## BiSbO₃ [Pna2₁, orthorhombic], [100] axis strained by +3%, remaining dimensions unchanged
r²SCAN results
elastic strain energy: 4.060 meV/atom
σ (uniaxial, tension positive): 2.465 GPa

## Ni₃Sn₄ [C2/m, monoclinic], shear strain of +2.4% between the [010] and [100] directions
PET-OMat-S (machine-learned potential) results
elastic strain energy: 1.372 meV/atom
shear stress: 1.012 GPa

## Sc₂InGaN₄ [P3m1, trigonal], uniaxial strain ∥ [0001]: +1.6%
MACE-MPA-0+D3(BJ) (machine-learned potential) results
elastic strain energy: 1.145 meV/atom
σ (uniaxial, tension positive): 1.659 GPa

## GaAl₂N₃ [P3m1, trigonal], ε_biax = -2% in the (0001) plane
MS-PBEl results
elastic strain energy: 14.66 meV/atom
average in-plane stress (tensile positive): -10.59 GPa

## BaY₂O₄ [Fd-3m, cubic], ε_biax = +1.5% in the (110) plane
PET-OMAD-S (machine-learned potential) results
elastic strain energy: 2.874 meV/atom
average in-plane stress (tensile positive): 2.187 GPa

## scheelite-type SrMoO₄ [I4₁/a, tetragonal], ε_biax = +3% in the (100) plane
PET-MAD-S 1.6 (machine-learned potential) results
elastic strain energy: 8.147 meV/atom
average in-plane stress (tensile positive): 2.932 GPa

## SrPdPt₂O₆ [Cmmm, orthorhombic], ε_biax = +4.5% in the (100) plane
SevenNet-0 (machine-learned potential) results
elastic strain energy: 41.17 meV/atom
average in-plane stress (tensile positive): 11.47 GPa

## Zn₂GeTe₄ [I-42m, tetragonal], uniaxial strain ∥ [100]: +1.5%
MACE-MPA-0+D3(BJ) (machine-learned potential) results
elastic strain energy: 0.378 meV/atom
σ (uniaxial, tension positive): 0.274 GPa

## rock-salt TiN, under biaxial strain of +2% in the (111) plane, other dimensions fixed
GFN1-xTB (tight binding) results
elastic strain energy: 13.13 meV/atom
average in-plane stress (tensile positive): 9.814 GPa

## tetragonal perovskite BaPbO₃, ε_biax = -1% in the (100) plane
r²SCAN results
elastic strain energy: 2.151 meV/atom
average in-plane stress (tensile positive): -2.242 GPa

## A15 Cr₃Ge, ε_biax = -1.5% in the (111) plane
CHGNet 0.3.0 (machine-learned potential) results
elastic strain energy: 3.231 meV/atom
average in-plane stress (tensile positive): -2.993 GPa

## rock-salt NaBr, shear strain of +2.25% between the [110] and [001] directions
WC results
elastic strain energy: 0.376 meV/atom
shear stress: 0.202 GPa

## PbSnSSe [R-3m, rhombohedral], ε_biax = -1% in the (0001) plane
GGA-PBEsol results
elastic strain energy: 1.298 meV/atom
average in-plane stress (tensile positive): -0.806 GPa

## WPd₂ [Immm, orthorhombic], ε_biax = +2% in the (001) plane
PET-MAD-S 1.6 (machine-learned potential) results
elastic strain energy: 16.79 meV/atom
average in-plane stress (tensile positive): 8.714 GPa

## Pb2SnSSe2 [P-3m1], +2% biaxial strain in the (10-10) plane, other dimensions held
PET-MAD-S 1.6 (machine-learned potential) results
elastic strain energy: 8.037 meV/atom
average in-plane stress (tensile positive): 2.175 GPa

## Rb2ZnGeSe4 [I-42m], -3% biaxial strain in the (100) plane, other dimensions held
r2SCAN+rVV10 results
elastic strain energy: 13.06 meV/atom
average in-plane stress (tensile positive): -2.713 GPa

## MnAu2Ga [Fm-3m], -1.2% uniaxial strain along [110]
MACE-MPA-0 (machine-learned potential) results
elastic strain energy: 0.227 meV/atom
σ (uniaxial, tension positive): -0.344 GPa

## D03 Cu₃Al, ε_biax = +1% in the (111) plane
EAM (force field) results
elastic strain energy: 1.894 meV/atom
average in-plane stress (tensile positive): 2.264 GPa

## Mg₂Al₂Te₄Se [P-3m1, trigonal], uniaxial strain ∥ [1-100]: +0.5%
r2SCAN+D3(BJ) results
elastic strain energy: 0.146 meV/atom
σ (uniaxial, tension positive): 0.329 GPa

## CsSiS₃ [P-1, triclinic], uniaxial strain ∥ [100]: +1.5%
GGA-PBEsol results
elastic strain energy: 1.526 meV/atom
σ (uniaxial, tension positive): 1.188 GPa

## chalcopyrite AgInS2 [I-42d], +3% shear strain between [100] and [001]
optB88-vdW results
elastic strain energy: 1.289 meV/atom
shear stress: 0.539 GPa

## 2H-WSe₂ [P6₃/mmc, hexagonal], shear strain of +2.4% between the [11-20] and [1-100] directions
r2SCAN+D3(BJ) results
elastic strain energy: 2.988 meV/atom
shear stress: 1.942 GPa

## ScInAl2N4 [P-4m2], +2.4% biaxial strain in the (001) plane, other dimensions held
SCAN results
elastic strain energy: 15.50 meV/atom
average in-plane stress (tensile positive): 8.139 GPa

## Cu2Au2Ag [C2/c], +0.75% biaxial strain in the (001) plane
PET-OMat-S (machine-learned potential) results
elastic strain energy: 0.725 meV/atom
average in-plane stress (tensile positive): 0.991 GPa

## ScNbO₄ [C2/m, monoclinic], ε_biax = +2.4% in the (001) plane
r²SCAN results
elastic strain energy: 16.68 meV/atom
average in-plane stress (tensile positive): 7.698 GPa

## γ-TeO2 [P212121], -3.6% uniaxial strain along [100]
r²SCAN results
elastic strain energy: 4.010 meV/atom
σ (uniaxial, tension positive): -2.340 GPa

## K3Zn2F7 [I4/mmm], +2.4% biaxial strain in the (100) plane
PET-MAD-S 1.6 (machine-learned potential) results
elastic strain energy: 5.795 meV/atom
average in-plane stress (tensile positive): 2.559 GPa

## SrAg₂S₂ [I4₁/amd, tetragonal], [110] axis strained by +2%, remaining dimensions unchanged
PET-OMat-S (machine-learned potential) results
elastic strain energy: 1.443 meV/atom
σ (uniaxial, tension positive): 0.914 GPa

## Li₂H₆PtO₆ [P-3, trigonal], ε_biax = -1.5% in the (0001) plane
r2SCAN+D3(BJ) results
elastic strain energy: 1.331 meV/atom
average in-plane stress (tensile positive): -2.035 GPa

## CaMg₂Sb₂ [P-3m1, trigonal], ε_biax = +1% in the (0001) plane
PET-OMat-S (machine-learned potential) results
elastic strain energy: 1.620 meV/atom
average in-plane stress (tensile positive): 0.885 GPa

## Zn₂GeSiN₄ [I-4, tetragonal], ε_biax = -1% in the (001) plane
PET-MAD-S 1.6 (machine-learned potential) results
elastic strain energy: 1.760 meV/atom
average in-plane stress (tensile positive): -2.653 GPa

## PtNiCuAl₃ [P3m1, trigonal], uniaxial strain ∥ [1-100]: +2.4%
r²SCAN results
remark: doubtful
elastic strain energy: 2.428 meV/atom